Simulation summary

Sn2ZnMgO6 (space group R3, No. 146) by rigid-ion Morse (force field) -> volume per atom 11.3 A^3/atom